With ωB97X-D3(BJ), we obtain for gaseous Ir(PF3)⁺ (triplet, cation of: (trifluorophosphine)iridium) an Ir–P distance of 2.155 Å.